Calculated properties

1. the reaction CH2NH2* → CH2* + NH2* on Co/Si-terminated CoSi(100): optB88-vdW//rev-vdW-DF2 (remark: the same calculation in rev-vdW-DF2 missed its lab check) reaction barrier measured from the adsorbed reactant 0.98 eV
2. the reaction Ti(cyclo[CCHCHCHCH])(Cp)* → Ti(Cp)* + cyclo[CCHCHCHCH]* on Si-terminated C54-TiSi2(111): rev-vdW-DF2 (remark: this method missed its lab check) reaction barrier measured from the adsorbed reactant 1.06 eV
3. the reaction CH2OH* → CH2* + OH* on Al-terminated γ-TiAl(110): r2SCAN+rVV10//rev-vdW-DF2 (remark: the same calculation in rev-vdW-DF2 missed its lab check; the slab's lower magnetic state isn't used) reaction barrier measured from the adsorbed reactant 0.46 eV
4. dissociation step *IrH(PF3)2 → *IrH(PF3) + *PF3 on the (110) facet of IrAl terminated by both Al and Ir: optB88-vdW//rev-vdW-DF2 (remark: the same calculation in rev-vdW-DF2 missed its lab check; only an estimate, as no saddle converged) reaction barrier measured from the adsorbed reactant 0.93 eV
5. CH2C(C)CH2* → CH2C(C)CH* + H* on the Si-terminated tetragonal MoSi2(112) surface: rev-vdW-DF2 (remark: this method missed its lab check; the surface itself rearranges) reaction barrier measured from the adsorbed reactant 1.18 eV
6. Si2H6* → 2 SiH3* on Cl-precovered Mo(110) (5.3 Cl/nm²), 1.12 nm² cell: r2SCAN+rVV10//rev-vdW-DF2 (remark: the same calculation in rev-vdW-DF2 missed its lab check on clean surfaces' barriers; an adsorbate has partly split; it may split as it lands; the layer rearranges into a higher form than its reference, and a lower one may exist) reaction barrier measured from the adsorbed reactant 0.53 eV
7. the reaction CCHCHCCHC* → CHCCHCHC* + C* on Rh(111) precovered with 4.0 CO per nm², 1.01 nm² cell: RPBE//rev-vdW-DF2 reaction barrier measured from the adsorbed reactant 1.24 eV, transition-state energy relative to the separately adsorbed products 1.15 eV, change in apparent activation energy relative to the clean surface, both measured from the gas phase 0.26 eV
8. CH3C(CH2)NC* dissociation into CH3C(CH2)N* and C* on the Ni/Si-terminated NiSi(111) surface: r2SCAN+rVV10//rev-vdW-DF2 (remark: the same calculation in rev-vdW-DF2 missed its lab check; the surface itself rearranges; the barrier may be far too high, as the path may not begin at the reactant's lowest pose) reaction barrier measured from the adsorbed reactant 1.53 eV
9. decomposition of surface-bound CH3CHCH2 to surface-bound CH2CHCH2 and H on Ir(211) with 3.7 coadsorbed O atoms per nm², 1.09 nm² cell: rev-vdW-DF2 (remark: this method missed its lab check on clean surfaces' barriers; the barrier may be too high, as the path starts above the reactants' lowest state) reaction barrier measured from the adsorbed reactant 0.50 eV, transition-state energy relative to the separately adsorbed products 0.81 eV, change in apparent activation energy relative to the clean surface, both measured from the gas phase 1.02 eV
10. SiHBr2* → SiHBr* + Br* on Si-terminated TiSi(210) (b < c < a): r2SCAN+rVV10//rev-vdW-DF2 (remark: the same calculation in rev-vdW-DF2 missed its lab check) reaction barrier measured from the adsorbed reactant 0.13 eV
11. dissociation of adsorbed BH2 into adsorbed BH and H on Ni(111): rev-vdW-DF2 (remark: this method missed its lab check) reaction barrier measured from the adsorbed reactant 0.13 eV
12. splitting of chemisorbed CHC into adsorbed C2 and a hydrogen adatom on Si-terminated TaSi2(10-12): RPBE//rev-vdW-DF2 reaction barrier measured from the adsorbed reactant 1.79 eV